monoclinic NpCe2K3N6 (C2/m) by r2SCAN shifted to the HSE06 gap → refractive index at 589 nm (perpendicular to the ab plane) 2.25, refractive index at 589 nm (along b) 2.93, refractive index at 589 nm (along a) 2.93